Q: What does HISS give for interstitial H in Si2N2O (Cmc21) (net spin 0 μB at charge +1 and 1 μB at charge 0) (remark: a lower electronic state was found; one charge is never the lowest (negative U); such values missed their lab check)?
A: The energy released on relaxing charge state +1 from the equilibrium geometry of charge state 0 to its own is 5.43 eV.

Q: What does HISS give for Mg on Si's site in 4H-SiC (P63mc) (on the quasi-cubic site of Si, net spin 2 μB at charge 0 and 1 μB at charge -1) (remark: such values missed their lab check)?
A: The energy released on relaxing charge state 0 from the equilibrium geometry of charge state -1 to its own is 0.41 eV, the Huang–Rhys factor in charge state 0, starting from the geometry of charge state -1 is 5.7, the ħΩ (charge 0, 0/-1 configuration coordinate) is 64 meV, the energy released on relaxing charge state -1 from the equilibrium geometry of charge state 0 to its own is 0.45 eV, the Huang–Rhys factor in charge state -1, starting from the geometry of charge state 0 is 6.0 and the ħΩ (charge -1, 0/-1 configuration coordinate) is 69 meV.

Task: estimate the HSE06 result for Cr on Si's site in alpha-quartz SiO2 (P3221) (net spin 2 μB at charge 0 and 3 μB at charge -1) (remark: such values missed their lab check).
Answer: energy released on relaxing charge state 0 from the equilibrium geometry of charge state -1 to its own 1.60 eV, Huang–Rhys factor in charge state 0, starting from the geometry of charge state -1 52, ħΩ (charge 0, 0/-1 configuration coordinate) 26 meV, energy released on relaxing charge state -1 from the equilibrium geometry of charge state 0 to its own 1.61 eV, Huang–Rhys factor in charge state -1, starting from the geometry of charge state 0 48 and ħΩ (charge -1, 0/-1 configuration coordinate) 28 meV

Task: estimate the r²SCAN result for substitutional gold on the gallium site in 3C-GaP (net spin 2 μB at charge 0 and 1 μB at charge -1) (remark: the spin is unsure; such values missed their lab check).
Answer: energy released on relaxing charge state 0 from the equilibrium geometry of charge state -1 to its own 0.11 eV, Huang–Rhys factor in charge state 0, starting from the geometry of charge state -1 7.2, ħΩ (charge 0, 0/-1 configuration coordinate) 14 meV, energy released on relaxing charge state -1 from the equilibrium geometry of charge state 0 to its own 0.12 eV, Huang–Rhys factor in charge state -1, starting from the geometry of charge state 0 7.3 and ħΩ (charge -1, 0/-1 configuration coordinate) 14 meV

Q: What does HSE06 give for substitutional iron on the indium site in bixbyite In2O3 (on the In site with 6 O neighbours at a mean 2.18 Å, net spin 3 μB at charge +2 and 4 μB at charge +1, in a metastable form at charge +1) (remark: a lower electronic state was found; such values missed their lab check)?
A: The energy released on relaxing charge state +2 from the equilibrium geometry of charge state +1 to its own is 0.80 eV, the Huang–Rhys factor in charge state +2, starting from the geometry of charge state +1 is 21, the ħΩ (charge +2, +2/+1 configuration coordinate) is 33 meV, the energy released on relaxing charge state +1 from the equilibrium geometry of charge state +2 to its own is 1.08 eV, the Huang–Rhys factor in charge state +1, starting from the geometry of charge state +2 is 29 and the ħΩ (charge +1, +2/+1 configuration coordinate) is 34 meV.

Task: estimate the DD-r2SCAN result for a lanthanum monovacancy in hexagonal La2O3 (net spin 0 μB at charge -1 and 1 μB at charge -2, in a metastable form at charge -2) (remark: a lower electronic state was found; one charge is never the lowest (negative U); such values missed their lab check).
Answer: energy released on relaxing charge state -1 from the equilibrium geometry of charge state -2 to its own 2.79 eV and energy released on relaxing charge state -2 from the equilibrium geometry of charge state -1 to its own 3.53 eV

Task: estimate the DD-r2SCAN result for substitutional ruthenium on the gallium site in hexagonal GaN (net spin 1 μB at charge 0 and 2 μB at charge -1, in a metastable form at charge -1) (remark: a lower electronic state was found; such values missed their lab check).
Answer: energy released on relaxing charge state 0 from the equilibrium geometry of charge state -1 to its own 0.66 eV, Huang–Rhys factor in charge state 0, starting from the geometry of charge state -1 16, ħΩ (charge 0, 0/-1 configuration coordinate) 35 meV, energy released on relaxing charge state -1 from the equilibrium geometry of charge state 0 to its own 0.64 eV, Huang–Rhys factor in charge state -1, starting from the geometry of charge state 0 16 and ħΩ (charge -1, 0/-1 configuration coordinate) 34 meV

Task: estimate the HSE06 result for substitutional manganese on the silicon site in β-Si3N4 (P63/m) (net spin 2 μB at charge +1 and 3 μB at charge 0) (remark: such values missed their lab check).
Answer: energy released on relaxing charge state +1 from the equilibrium geometry of charge state 0 to its own 0.74 eV, Huang–Rhys factor in charge state +1, starting from the geometry of charge state 0 10, ħΩ (charge +1, +1/0 configuration coordinate) 63 meV, energy released on relaxing charge state 0 from the equilibrium geometry of charge state +1 to its own 0.84 eV, Huang–Rhys factor in charge state 0, starting from the geometry of charge state +1 11 and ħΩ (charge 0, +1/0 configuration coordinate) 65 meV

Task: estimate the DD-r2SCAN result for a complex of an oxygen monovacancy and an indium monovacancy in monoclinic ZnGaInO4 (P2/m) (with its cations ordered, on the In site with 6 O neighbours at a mean 2.19 Å and the O site with 3 In + 1 Zn neighbours at a mean 2.12 Å, net spin 1 μB at charge +2 and 2 μB at charge +1, in a metastable form at charge +2) (remark: may be a broken-symmetry spin state; one charge is never the lowest (negative U); from an extrapolated curve; such values missed their lab check).
Answer: energy released on relaxing charge state +2 from the equilibrium geometry of charge state +1 to its own 1.05 eV and Huang–Rhys factor in charge state +2, starting from the geometry of charge state +1 32

Q: What does r²SCAN give for a complex of an aluminum monovacancy and substitutional yttrium on the aluminum site in wurtzite AlN (net spin 3 μB at charge 0 and 2 μB at charge -1) (remark: the spin is unsure; such values missed their lab check)?
A: The energy released on relaxing charge state 0 from the equilibrium geometry of charge state -1 to its own is 0.43 eV, the Huang–Rhys factor in charge state 0, starting from the geometry of charge state -1 is 11, the ħΩ (charge 0, 0/-1 configuration coordinate) is 26 meV, the energy released on relaxing charge state -1 from the equilibrium geometry of charge state 0 to its own is 0.51 eV, the Huang–Rhys factor in charge state -1, starting from the geometry of charge state 0 is 12 and the ħΩ (charge -1, 0/-1 configuration coordinate) is 31 meV.

Q: What does HSE06 give for Te on O's site in monoclinic ZrO2 (P21/c) (on the O site with 3 Zr neighbours at a mean 2.09 Å, net spin 1 μB at charge +1 and 0 μB at charge 0) (remark: it has rearranged away from the named sites; one charge is never the lowest (negative U); such values missed their lab check)?
A: The energy released on relaxing charge state +1 from the equilibrium geometry of charge state 0 to its own is 0.96 eV, the Huang–Rhys factor in charge state +1, starting from the geometry of charge state 0 is 34, the ħΩ (charge +1, +1/0 configuration coordinate) is 23 meV, the energy released on relaxing charge state 0 from the equilibrium geometry of charge state +1 to its own is 1.11 eV, the Huang–Rhys factor in charge state 0, starting from the geometry of charge state +1 is 38 and the ħΩ (charge 0, +1/0 configuration coordinate) is 24 meV.

Task: estimate the r²SCAN result for molybdenum in an interstitial position in m-HfO2 (net spin 1 μB at charge +5 and 2 μB at charge +4) (remark: the spin is unsure; an unsure charge correction; such values missed their lab check).
Answer: energy released on relaxing charge state +5 from the equilibrium geometry of charge state +4 to its own 0.86 eV, Huang–Rhys factor in charge state +5, starting from the geometry of charge state +4 19, ħΩ (charge +5, +5/+4 configuration coordinate) 36 meV, energy released on relaxing charge state +4 from the equilibrium geometry of charge state +5 to its own 0.90 eV, Huang–Rhys factor in charge state +4, starting from the geometry of charge state +5 21 and ħΩ (charge +4, +5/+4 configuration coordinate) 36 meV

Task: estimate the HSE06 result for hafnium in an interstitial position in diamond cubic Si (Fd-3m) (net spin 2 μB at charge +2 and 3 μB at charge +1) (remark: the spin is unsure; such values missed their lab check).
Answer: energy released on relaxing charge state +2 from the equilibrium geometry of charge state +1 to its own 0.08 eV, Huang–Rhys factor in charge state +2, starting from the geometry of charge state +1 3.0, ħΩ (charge +2, +2/+1 configuration coordinate) 26 meV, energy released on relaxing charge state +1 from the equilibrium geometry of charge state +2 to its own 0.08 eV, Huang–Rhys factor in charge state +1, starting from the geometry of charge state +2 2.8 and ħΩ (charge +1, +2/+1 configuration coordinate) 27 meV

Q: What does HSE06 give for substitutional calcium on the aluminum site in alpha-Al2O3 (net spin 2 μB at charge +1 and 1 μB at charge 0) (remark: from an extrapolated curve; such values missed their lab check)?
A: The energy released on relaxing charge state +1 from the equilibrium geometry of charge state 0 to its own is 1.12 eV and the Huang–Rhys factor in charge state +1, starting from the geometry of charge state 0 is 17.

Task: estimate the HSE06 result for carbon in an interstitial position in β-Ga2O3 (C2/m) (net spin 1 μB at charge -1 and 0 μB at charge -2) (remark: such values missed their lab check).
Answer: energy released on relaxing charge state -1 from the equilibrium geometry of charge state -2 to its own 1.18 eV, Huang–Rhys factor in charge state -1, starting from the geometry of charge state -2 24, ħΩ (charge -1, -1/-2 configuration coordinate) 42 meV, energy released on relaxing charge state -2 from the equilibrium geometry of charge state -1 to its own 1.25 eV, Huang–Rhys factor in charge state -2, starting from the geometry of charge state -1 24 and ħΩ (charge -2, -1/-2 configuration coordinate) 47 meV

Task: estimate the DD-r2SCAN result for substitutional phosphorus on the silicon site in hafnon (HfSiO4) (net spin 0 μB at charge +1 and 1 μB at charge 0) (remark: one charge is never the lowest (negative U); from an extrapolated curve; such values missed their lab check).
Answer: energy released on relaxing charge state 0 from the equilibrium geometry of charge state +1 to its own 3.27 eV and Huang–Rhys factor in charge state 0, starting from the geometry of charge state +1 65